the reaction HCO* → CO* + H* on Mo(321)
functional: RPBE//rev-vdW-DF2
remark: not checked against measurements
reaction energy (each species adsorbed separately): -0.45 eV